DFT results

We ran PBEsol at r2SCAN's lattice on the F–C complex (F$_\text{i}$–C$_\text{O}$) in alpha-quartz silicon dioxide (space group P3$_2$21, trigonal) (charge +1, C1 symmetry) and found that its bond length F-C (at the defect) is 1.283 Å.